DFT results

Calculations on Mn₂SiO₄ (No. 122) with DFT (r2SCAN) yield a ρ of 3.92 g/cm³, a formation energy with respect to competing phases of -11 meV per atom and a cohesive energy (E_coh) of 5.63 eV per atom. Measurements on Mn2SiO4 (tephroite, Pnma) find a density of 4113 kg/m³. With DFT (r2SCAN), we obtain for CaTiC (No. 129) (remark: the magnetic order is undecided) a total magnetic moment per atom of 0.00 Bohr magnetons per atom. Calculations on the (001) surface of MgZnScAlS5 (Pm) with r2SCAN+rVV10 yield a γ_surf of 0.13 J/m². With DFT (r2SCAN), we obtain for LiReO₄ (No. 217) a ρ of 2.34 g/cm³, a formation energy with respect to competing phases of 28 meV per atom and a cohesive energy (E_coh) of 5.38 eV per atom. In the lab, LiReO4 (phase not stated) shows a density of 4.61 g/cm³. With DFT (r2SCAN), we obtain for CaPd₄Ga₃ (No. 194) a total magnetic moment per atom of 0.00 Bohr magnetons per atom. With PBEsol+DMFT at 600 K with a fixed double counting, we obtain for TaFe2 (P63/mmc) a DMFT magnetic-ion character of the band-edge states (lesser of the two edge values, 0 if there is no gap or a broad band defines it) of 0.00 %. With r2SCAN+rVV10, we obtain for KNaPdTe₂ (No. 36) an elastic shear modulus of 12.6 GPa and a Young's modulus of 32.8 GPa. Calculations on MgTi₄Fe₂ (No. 139) with DFT (r2SCAN) yield a bulk modulus B of 92 GPa. With DFT (r2SCAN), we obtain for MoMn₂B₄(130) surface (No. 71) a vacuum work function of 3.97 eV. With r2SCAN+U, we obtain for SrLa₂CoO₆ (No. 33) a volume of 16.0 Å³ per atom. Calculations on Mn₂Ga₆P (No. 123) with DFT (r2SCAN) yield a volume of 17.4 Å³ per atom. With r2SCAN+U, we obtain for Ni2SiO3(O2) (P-6m2) a volume of 9.3 Å³ per atom. With DFT (r2SCAN), we obtain for NiIn₂Te₄ (No. 164) a ρ of 5.81 g/cm³, a formation energy with respect to competing phases of 44 meV per atom and a cohesive energy (E_coh) of 2.99 eV per atom. With r2SCAN+rVV10, we obtain for Pb₃Se₄ (No. 5) a ρ of 7.74 g/cm³, a formation energy with respect to competing phases of 8 meV per atom and a cohesive energy (E_coh) of 3.44 eV per atom. With r2SCAN+rVV10, we obtain for V₃Sb₂ (No. 12) a ρ of 7.20 g/cm³, a cohesive energy (E_coh) of 4.32 eV per atom and a density of states at the Fermi energy of 0.501 per eV per atom. Measurements on V3Sb2 (Fe3Sn2 type, R-3m) find a density of 7.27 g/cm³ (X-ray density, X-ray diffraction). Calculations on Mo₄RuB₄ (No. 12) with DFT (r2SCAN) yield a ρ of 9.05 g/cm³, a cohesive energy (E_coh) of 6.38 eV per atom and a density of states at the Fermi energy of 0.496 per eV per atom.